DFT results

Task: estimate the HSE06 hybrid DFT result for Co on Al's site in amorphous AlN (mean over sites) (remark: this method failed its lab check in oxides; a learned potential made the glass; often metastable).
Answer: charge-state transition level (2-/-) referenced to the VBM 3.59 eV and charge-state transition level (2-/-) under the CBM -0.07 eV

Task: estimate the HSE06 hybrid DFT result for the Vac_Ge defect in AgGeSiP3 in Cm, #8.
Answer: charge-state transition level (2-/-) referenced to the VBM 0.18 eV and charge-state transition level (2-/-) under the CBM 0.13 eV